crystal & system & theory & remark & result \\
\hline
polar orthorhombic (Pca21) Hf0.75Zr0.25O2 with La on 6.25% of the cation sites and compensating vacancies on 1.56% of the O sites & stress-free, one quasi-random Hf23Zr7La2O63 cell, single domain, axis 1 the long one and 3 along the polarization as counted from fluorite & HSE06 & not checked against measurements & piezoelectric charge coefficient (d33) -1.8 pm/V; piezoelectric charge coefficient (d31) -4.3 pm/V; piezoelectric charge coefficient (d32) -2.0 pm/V; piezoelectric charge coefficient (d15) -5.4 pm/V; piezoelectric charge coefficient (d24) 5.6 pm/V; thin-film piezoelectric coefficient d33,f along c, substrate-clamped -3.58 pm/V \\
gadolinium-doped wurtzite Al0.75Sc0.25N (2.08% of cation sites) & stress-free, one quasi-random Al35Sc12GdN48 cell, single domain & r2SCAN+rVV10 & this method missed its lab check & piezoelectric charge coefficient (d33) 14.7 pm/V; piezoelectric charge coefficient (d31) -5.6 pm/V; piezoelectric charge coefficient (d15) -3.0 pm/V; thin-film piezoelectric coefficient d33,f along c, substrate-clamped 8.93 pm/V \\